Simulation summary

LAK ΔSCF on r2SCAN geometries predicts that an O atom (neighbours Ga at 1.89 Å (which has 4 O), Ga at 1.99 Å (5 O), In at 2.20 Å (6 O), In at 2.31 Å (7 O); 2.47 Å from the defect) at interstitial H (charge -1; as H on metal; nearest metals Ga at 1.7 Å, In at 2.0 Å, Ga at 2.6 Å, In at 3.6 Å and Ga at 3.7 Å) in amorphous InGaO_x (In/Ga = 3/1) (remark: not checked against measurements; a learned potential made the glass; usually not the lowest form at this charge; without the cell's charged background, about 0.2 eV higher per unit of positive charge) has a ΔE_B(O 1s) with respect to the pristine-film O average of -0.11 eV.
r²SCAN gives an excess W atom dissolved in methylated organosilicate (SiCOH), one –CH3 per Si (charge +2, mean over cells' lowest sites) (remark: the glass is a bond-switching model) a Q_B(W) of 1.97 e and a total magnetic moment of 1.3 μB.
LDA on rescaled PBEsol geometries predicts that a step kink (step edge ∥ [11̄0]) on the (110) surface of Cu (Fm3̄m) (unreconstructed, from the vicinal (10 11 -2) surface with kinks 10.1 Å apart and terraces 9.4 Å wide) (remark: the same calculation in r2SCAN+rVV10 missed its lab check; not converged with the slab's thickness or the k-mesh) has a kink formation energy E_k of 180 meV, an inverse linear density of thermal kinks estimated at 25 °C with no kink–kink interaction of 140 nm, an inverse linear density of thermal kinks estimated at 200 °C with no kink–kink interaction of 11 nm and an inverse linear density of thermal kinks estimated at 400 °C with no kink–kink interaction of 3.1 nm.
HSE06 predicts that Si on Hf's site next to Sr on Hf's site in HfZrO4 (Pc) (polar orthorhombic phase, Hf and Zr in alternate (001) planes, charge -1, spin 1/2, about C1 symmetry, nucleus: O with 2 Hf at 2.07 to 2.12 Å and 1 Zr at 2.15 Å, 2.56 Å from the atom with the most spin) (remark: this charge is never the stable one) has a ¹⁷O A_iso of -8.53 MHz, an axial component of the ¹⁷O hyperfine tensor, (A∥ − A_iso)/2 of -7.40 MHz, an eQV_zz/h at the ¹⁷O nucleus of 1.67 MHz, an asymmetry parameter of the electric-field-gradient (EFG) tensor of 0.43, a net unpaired spin inside the atomic Voronoi polyhedron of 0.041 electrons and a N_s↑ − N_s↓ in the atom's PAW sphere of 0.001 electrons.